DFT results

Within PET-OMat-S (machine-learned potential), orthorhombic HgCd3Se2Te2 in Cmm2, No. 35 (remark: without LO-TO splitting) is found to have a highest-frequency Γ mode without LO–TO splitting of 160 cm^-1. Within DFT (PBEsol), monoclinic Pt4Pd5Au3 in Cm, No. 8 is found to have a transverse sound velocity v_t of the polycrystalline aggregate of 1.798 km s⁻¹ and a θ_D from the mean sound velocity of 243.9 K.